Simulation summary

rhombohedral Be1 S5 Zn4 in No. 160 / PET-MAD-S 1.6 (machine-learned potential) / c44: 33.49 GPa / Poisson's ratio (Hill): 0.292 / aggregate compressional wave velocity V_P: 5.778 km s⁻¹ / transverse elastic wave velocity in the polycrystal: 3.130 km s⁻¹ / Debye temperature (elastic): 392.8 K
tetragonal ordered Cd0.8Zn0.2Se0.2Te0.8 in No. 119 / PET-MAD-S 1.6+D3(BJ) (machine-learned potential) / c44: 20.69 GPa / Poisson's ratio (Hill): 0.344 / aggregate compressional wave velocity V_P: 3.321 km s⁻¹ / transverse elastic wave velocity in the polycrystal: 1.620 km s⁻¹ / Debye temperature (elastic): 170.8 K
SrZnC2O6 in R-3 / MACE-MPA-0 (machine-learned potential) / c44: 26.13 GPa / Poisson's ratio (Hill): 0.345
cubic Hf1 Ir1 Sn1 in No. 216 / PBEsol / c44: 42.89 GPa / Poisson's ratio (Hill): 0.364 / aggregate compressional wave velocity V_P: 4.132 km s⁻¹ / transverse elastic wave velocity in the polycrystal: 1.910 km s⁻¹ / Debye temperature (elastic): 232.8 K
Ag3Al5 in P3m1 / SevenNet-0 (machine-learned potential) / c44: 22.75 GPa / Poisson's ratio (Hill): 0.402
Sc4PdZnGa2 in R-3m / SevenNet-0 (machine-learned potential) / c44: 11.61 GPa / Poisson's ratio (Hill): 0.418 / aggregate compressional wave velocity V_P: 4.263 km s⁻¹ / transverse elastic wave velocity in the polycrystal: 1.604 km s⁻¹ / Debye temperature (elastic): 203.6 K
tetragonal Ni5 Pt2 in No. 139 / MEAM (force field) / c44: 105.3 GPa / Poisson's ratio (Hill): 0.346 / aggregate compressional wave velocity V_P: 4.778 km s⁻¹ / transverse elastic wave velocity in the polycrystal: 2.320 km s⁻¹ / Debye temperature (elastic): 336.2 K
rhombohedral In1 Se2 Y1 in No. 160 / MACE-MPA-0 (machine-learned potential) / c44: 11.20 GPa / Poisson's ratio (Hill): 0.269 / aggregate compressional wave velocity V_P: 3.184 km s⁻¹ / transverse elastic wave velocity in the polycrystal: 1.790 km s⁻¹ / Debye temperature (elastic): 191.4 K
tetragonal Mn1 Ta4 in No. 87 / MACE-MPA-0 (machine-learned potential) / c44: 70.16 GPa / Poisson's ratio (Hill): 0.368 / aggregate compressional wave velocity V_P: 4.596 km s⁻¹ / transverse elastic wave velocity in the polycrystal: 2.102 km s⁻¹ / Debye temperature (elastic): 276.2 K
tetragonal Au4 La1 Y1 in No. 123 / MACE-MPA-0 (machine-learned potential) / c44: 13.56 GPa / Poisson's ratio (Hill): 0.363 / aggregate compressional wave velocity V_P: 3.004 km s⁻¹ / transverse elastic wave velocity in the polycrystal: 1.393 km s⁻¹ / Debye temperature (elastic): 164.4 K
tetragonal ordered In0.2Ga0.8As0.4Sb0.6 in No. 119 / MACE-MPA-0 (machine-learned potential) / c44: 33.27 GPa / Poisson's ratio (Hill): 0.287 / Vickers hardness (empirical model): 3.634 GPa / aggregate compressional wave velocity V_P: 3.893 km s⁻¹ / transverse elastic wave velocity in the polycrystal: 2.129 km s⁻¹ / Debye temperature (elastic): 231.6 K
hexagonal B1 Fe6 Ge2 in No. 189 / SevenNet-0 (machine-learned potential) / c44: 75.63 GPa / Poisson's ratio (Hill): 0.352 / aggregate compressional wave velocity V_P: 5.426 km s⁻¹ / transverse elastic wave velocity in the polycrystal: 2.591 km s⁻¹ / Debye temperature (elastic): 388.0 K